First-principles data

We ran r2SCAN+U on cubic CaCo4Cu3O12 (space group Im-3, cubic) and found that its V/N is 8.9 A^3/atom. When orthorhombic NdPdSn (space group Pnma, orthorhombic) is calculated with DFT-r2SCAN, the V/N is 23.5 A^3/atom. We ran DFT-r2SCAN on a randomly mixed alloy of Ca3.5Sr0.5IrO6 (space group R-3c, rhombohedral) and found that its V/N is 13.0 A^3/atom. When a randomly mixed alloy of Bi2O2Te0.5Se0.5 (space group I4/mmm, tetragonal) is calculated with DFT-r2SCAN (remark: The cell didn't keep the structure that is given, since the atoms of one kind of site moved 0.09 Å together, so its values are those of a distorted form), the V/N is 19.8 A^3/atom.